Computed values

Compound, Symmetry, Case, Theory, Remark, Electron band mass [m0]
ordered Al₀.₅Ga₀.₅P, #156, -, PBE+D4, "doubtful: the k-points may have missed a band edge, or a crossing of bands", 0.16
ScLaInAlO₆, #146, -, DFT-LDA, -, 0.45
NaAgH₂O₂, #18, under uniaxial strain of +2% in the [100] direction, DFT (PBE), -, 1.63
YScSi2O7, C2, +1.6% biaxial strain in the (100) plane, RPBE, -, 2.32